First-principles data

Crystal  Space group  Case  Theory  Remark  Result
La₄Te₂SeS  P2/m  -  LDA  -  N(E) within ~0.4 eV of EF 0.570 states/eV per atom
CaCu₂Zn₂  I4/mmm  neutral vacancy on the Zn sublattice (V(Zn)), 25-atom cell  PBEsol  -  N(E) within ~0.4 eV of EF 0.445 states/eV per atom
Hf2TiRh2NiAl3  Amm2  Ge substituting for Al (10-fold site), 1 in 9  PBEsol  -  N(E) within ~0.4 eV of EF 0.492 states/eV per atom
Mg5La2Y  C2/m  Zr substituting for Y, 1 in 4  HSE06  -  N(E) within ~0.4 eV of EF 0.642 states/eV per atom
SnGe₂  I4₁/amd  -  LDA  -  N(E) within ~0.4 eV of EF 0.067 states/eV per atom
WPd₁₂  Im3̄  neutral vacancy on the Pd sublattice (V(Pd)), 26-atom cell  r2SCAN  -  N(E) within ~0.4 eV of EF 1.044 states/eV per atom
Hf₅AlPb₂  I4/mcm  -  r2SCAN  -  N(E) within ~0.4 eV of EF 0.750 states/eV per atom
L12 TiPt3  Pm-3m  Gd substituting for Ti, 1 in 8  LDA+U  -  N(E) within ~0.4 eV of EF 0.564 states/eV per atom; spin polarisation of the electronic states near the Fermi level 0.24 %; total magnetic moment per cell 7.014 Bohr magnetons; maximum site-projected spin moment 6.889 Bohr magnetons
TiPd9Te2  P4/mmm  neutral Te vacancy, 24-atom cell  MGGAC  -  N(E) within ~0.4 eV of EF 0.772 states/eV per atom
Zr₈CO₃  C2/m  neutral vacancy on the Zr sublattice (V(Zr)) (site 2 of 3), 36-atom cell  PBEsol  -  N(E) within ~0.4 eV of EF 0.702 states/eV per atom
WRh₃Al₂  P4/mmm  -  r2SCAN  -  N(E) within ~0.4 eV of EF 0.357 states/eV per atom; VRH shear modulus G 141.6 GPa; polycrystalline Young's modulus (Hill) 356.9 GPa; elastic modulus C11 460.2 GPa; elastic modulus C12 123.4 GPa; elastic modulus C13 171.5 GPa
HfZrZn4  F-43m  Ti substituting for Hf, 1 in 4  r2SCAN  doubtful  N(E) within ~0.4 eV of EF 0.443 states/eV per atom; total magnetic moment per cell 8.979 Bohr magnetons; maximum site-projected spin moment 1.521 Bohr magnetons
SrIrRhO₆  P312  -  TPSS  -  N(E) within ~0.4 eV of EF 0.608 states/eV per atom; spin polarisation of the electronic states near the Fermi level 13.59 %; maximum site-projected spin moment 0.820 Bohr magnetons
Sc2Zr3Zn2  R3m  neutral Zn vacancy (next to 6 Sc, 3 Zn and 2 Zr), 28-atom cell  HSE06  -  N(E) within ~0.4 eV of EF 0.583 states/eV per atom
Zr₃S₄Te₂  P3m1  neutral vacancy on the Zr sublattice (V(Zr)) (site 2 of 3), 36-atom cell  HSE06+D3(BJ)  doubtful: the cell, or its vacuum, may be too small for this result  N(E) within ~0.4 eV of EF 0.117 states/eV per atom
Ti5Co2  C2/c  -  PBEsol  doubtful: it relaxed to a cell whose proportions differ from the given one's by over 8%  N(E) within ~0.4 eV of EF 1.101 states/eV per atom